Calculations on randomly placed H atoms on N sites in TaN (P-6m2) (defect-to-lattice-site ratio 11.8:100, corresponding to 24% of the nitrogen positions) with r2SCAN on PBEsol geometries (remark: many defects may have changed form on relaxing; not fully relaxed) yield an approximate relative contribution of tantalum to the PDOS at E_F of 94 %, an approximate relative contribution of nitrogen to the PDOS at E_F of 6 % and an approximate relative contribution of hydrogen to the PDOS at E_F of 0.0 %.